{"formula": "Cd2In6Sn2AsP9", "sg": "C2", "xc": "r2SCAN+rVV10", "incompressibility [GPa]": 68}
{"formula": "orthorhombic Mn2HS", "sg": "Cmcm, no. 63", "xc": "r²SCAN", "incompressibility [GPa]": 28}
{"formula": "Ti4MoC5", "sg": "I4/m", "xc": "PBEsol", "incompressibility [GPa]": 291}
{"formula": "K2BaHgSb2", "sg": "Pmc21", "xc": "r2SCAN+rVV10", "incompressibility [GPa]": 24}
{"formula": "V2OF9", "sg": "P-1", "xc": "r2SCAN+U+rVV10", "incompressibility [GPa]": 16}
{"formula": "triclinic Ga3N2O2F11", "sg": "P-1, no. 2", "xc": "r2SCAN+rVV10", "incompressibility [GPa]": 46}
{"formula": "α-V2O5", "sg": "Pmmn", "measured": "bulk modulus 50 GPa", "xc": "r2SCAN+rVV10", "incompressibility [GPa]": 79}
{"formula": "orthorhombic La2AcPo3", "sg": "Immm, no. 71", "xc": "r²SCAN", "incompressibility [GPa]": 50}